VC [#225], O hopping between interstitial positions, at the energy minimum O displaces one C atom and sits on its lattice site; DFT-r2SCAN (remark: not checked against measurements; run without spin, though r2SCAN would give the crystal moments; a lower path may have been missed); migration barrier for 3D diffusion without ZPE correction 3.94 eV; 3D migration energy barrier E_m with zero-point correction 3.95 eV
Ta [#136], S hopping between interstitial positions; RPBE on rescaled r²SCAN geometries (remark: not checked against measurements); migration barrier for 3D diffusion without ZPE correction 1.07 eV; energy barrier to diffusion in 3D with zero-point vibrational energy from r2SCAN 1.05 eV
Nb4N3 [#139], B hopping between interstitial positions, B kicks out N and takes its lattice site en route; PBEsol on rescaled r²SCAN geometries (remark: not checked against measurements; a lower path may have been missed); migration barrier for 3D diffusion without ZPE correction 4.93 eV; energy barrier to diffusion in 3D with zero-point vibrational energy from r2SCAN 4.90 eV
IrO2 [P42/mnm], C migration by the interstitial mechanism, at rest C takes a site of O and pushes that atom out; RPBE on rescaled r²SCAN geometries (remark: not checked against measurements); migration barrier for 3D diffusion without ZPE correction 2.22 eV; energy barrier to diffusion in 3D with zero-point vibrational energy from r2SCAN 2.19 eV